Computed values

## Cs2LiInBr6 (R-3m)
r²SCAN+rVV10 shifted to the HSE06 gap results
long-wavelength refractive index: 1.85
ε_inf: 3.42
real refractive index (589 nm): 1.90
long-wavelength birefringence: 0.001
refractive-index anisotropy at 589 nm: 0.001
constringence: 25

## CaAgSn2 (Cmcm)
r²SCAN results
main component Vzz of the EFG tensor at Ca: -1.01 ×10²¹ V/m²
Ca-site field-gradient asymmetry parameter: 0.82
magnitude of the Ca quadrupole coupling constant: 0.995 MHz
highest-frequency Ca NQR line: 0.198 MHz
main component Vzz of the EFG tensor at Ag: -3.57 ×10²¹ V/m²
Ag-site field-gradient asymmetry parameter: 0.28